Calculated properties

When gaseous [Mo(OH)4]2 is calculated with ωB97M(2)//PBE0-D3(BJ) (remark: a ground state's spin is unsure), the energy of the broken-symmetry singlet relative to the quintet is -0.3 kJ/mol.

We ran ωB97M-V//PBE0-D3(BJ) on gaseous [MoBr4]2 (remark: a ground state's spin is unsure) and found that its energy of the broken-symmetry singlet relative to the quintet is 1.6 kJ/mol.